First-principles data

TiCo$_6$Pb$_3$Si$_3$ [P3m1, no. 156] / AM05 (remark: doubtful: it includes the strain energy of another functional's geometry) / formation energy 0.0 eV/atom
Ge$_3$C [R3m, no. 160] / LAK (remark: doubtful: it includes the strain energy of another functional's geometry) / formation energy 0.6 eV/atom
InAlSe$_3$ [Cm, no. 8] / SCAN / formation energy -0.7 eV/atom
InB$_3$N$_4$ [Pmm2, no. 25] / PET-OMAD-S (machine-learned potential) (remark: doubtful: it includes the strain energy of another functional's geometry) / formation energy -0.1 eV/atom